Calculated properties

Ta6NbMo (Cmmm), neutral Nb antisite on the Ta site (Nb_Ta) (next to 8 Ta), 32-atom cell by r²SCAN => average outward displacement of the defect's nearest neighbors -0.011 Å, max. displacement of host atoms 0.028 Å